Within r²SCAN+rVV10, the Ag(111) surface carrying 20.8 adsorbed chlorine atoms per nm², with no termination before adsorption (surface unit cell of 0.86 nm²) (remark: a rebuilt layer, which a real surface needn't reach; from a provisional projection) is found to have an average ICOHP of the intact Ag–Ag back bonds before surface modification, for a lifted surface Ag that binds 3 added Cl of -0.64 eV and a bond-averaged ICOHP of the back bonds to Ag left intact by the modification (modified surface, outwardly displaced surface Ag bound to 3 added Cl) of -0.60 eV.